initially bare tetragonal SrTiO3(001), SrO-ended, after adsorbing 2.5 HF per nm², 1.21 nm² cell by r2SCAN+rVV10 (remark: from a provisional projection) => average H–O ICOHP of added H bonded to 1 O -9.57 eV, ICOBI bond index of the H–O bonds, averaged over added H with O coordination number 1 0.71